Calculated properties

compound & symmetry & system & method & remark & result \\
\hline
Ba2OsP2 & I4/mmm, no. 139 & at a pressure of 2 GPa & DFT (PBEsol) & - & net magnetic moment μ 0.05 μB per atom \\
Ba3LaCu4 & P4/mmm, no. 123 & - & hybrid DFT (HSE06) & doubtful: it includes the strain energy of another functional's geometry & ΔH_f -0.01 eV atom⁻¹ \\
Fe2Pd2Ni5 & C2/m, no. 12 & biaxially strained by +1.5% in the (010) plane & DFT (PBEsol) & - & distance from iron to the furthest atom in its first coordination sphere 2.693 angstrom; relative change in the (010) interplanar spacing -1.979 % \\
Sn4PbSi3 & Amm2, no. 38 & - & hybrid DFT (HSE06) & - & calculated electronic band gap 0.00 eV \\
SrPbMgH6 & P3m1, no. 156 & - & RPA@r2SCAN & - & ΔH_f -0.11 eV atom⁻¹ \\
MgHf3Ir2NiIn2 & Amm2, no. 38 & - & DFT (PBEsol) & - & elastic Debye temperature θ_D 272.1 K \\
Li5PO & P4/mmm, no. 123 & - & DFT (PBEsol) & - & theoretical density 1.768 g/cm3; mean nearest-neighbor separation 2.260 angstrom; lattice parameter a 3.706 angstrom; lattice parameter c 5.587 angstrom; average of the 8 shortest interatomic distances from the O site 2.165 angstrom \\
Cd2ZnSb2 & P3m1, no. 156 & - & DFT (PBEsol) & - & bulk modulus B_0 53 GPa \\
PtCu3Al6 & P3m1, no. 156 & - & DFT (PBEsol) & - & ΔH_f -0.39 eV atom⁻¹ \\
Y3TaS7 & Cmcm, no. 63 & - & r2SCAN-L & - & harmonic mean of the directional hole effective masses 0.886 m_0 \\
TlGaCl6 & C2, no. 5 & - & HSE06+D3 & - & calculated minimum direct energy gap 3.802 eV; 50th-percentile optical transition energy 9.605 eV \\
BaPbAl4O8 & Pm, no. 6 & - & DFT (PBEsol) & - & calculated electronic band gap 4.04 eV \\
CdSn2Se3 & I4/mmm, no. 139 & - & DFT (PBEsol) & - & reflectance R at λ = 589 nm 62.58 %; refractive index at 589 nm 3.979; 589 nm extinction coefficient 4.213; refractive index at 193 nm 1.208; 193 nm extinction coefficient 1.702 \\
Hf2Cr & C2/m, no. 12 & - & DFT (PBEsol) & - & theoretical density 12.70 g/cm3; mean nearest-neighbor separation 2.537 angstrom; lattice parameter a 9.780 angstrom; b 4.587 angstrom; lattice parameter c 5.735 angstrom; angle between the a and c axes of the conventional cell 123.8 deg \\
KYIn2Cl6 & R3, no. 146 & - & hybrid DFT (HSE06) & - & ΔH_f -1.77 eV atom⁻¹ \\
AgHg2GaS4 & I-42m, no. 121 & - & DFT-LDA & - & single-crystal elastic constant C33 84.42 GPa; single-crystal elastic constant C44 22.32 GPa; Hill-averaged Poisson ratio 0.400; v_L (polycrystal) 3.845 km s⁻¹; polycrystalline transverse sound velocity 1.571 km s⁻¹; elastic Debye temperature θ_D 187.0 K \\
Mo4Al & I4/m, no. 87 & - & PET-OMat-S (machine-learned potential) & without LO-TO splitting & top zone-centre optical mode 313 cm⁻¹ \\
TaSiCSn & Pmm2 & on the lattice of PbSiCSn & DFT (PBEsol) & doubtful & density of states within about 0.2 eV of the Fermi energy 0.848 states/eV per atom \\
RhSnTe & P21/c, no. 14 & - & hybrid DFT (HSE06) & - & calculated minimum direct energy gap 0.698 eV \\
Mg2Pt2Si3 & C2/m, no. 12 & - & mBEEF & - & density of states within about 0.2 eV of the Fermi energy 0.279 states/eV per atom \\
LaNi2TaO6 & R3 & - & CHGNet 0.3.0 (machine-learned potential) & - & single-crystal elastic constant C44 39.45 GPa; Hill-averaged Poisson ratio 0.346; v_L (polycrystal) 4.894 km s⁻¹; polycrystalline transverse sound velocity 2.372 km s⁻¹; elastic Debye temperature θ_D 345.6 K \\
Zr5Cu3 & P4/mmm, no. 123 & - & MACE-MPA-0 (machine-learned potential) & - & lowest zone-center optical phonon frequency (negative if imaginary) 60.60 cm⁻¹ \\
WTa3S7Te & Pm, no. 6 & - & hybrid DFT (HSE06) & doubtful: it includes the strain energy of another functional's geometry & ΔH_f -0.98 eV atom⁻¹ \\
Zr4AlN5 & R-3m & on the lattice of Zr4CrN5 & hybrid DFT (HSE06) & - & calculated electronic band gap 0.00 eV \\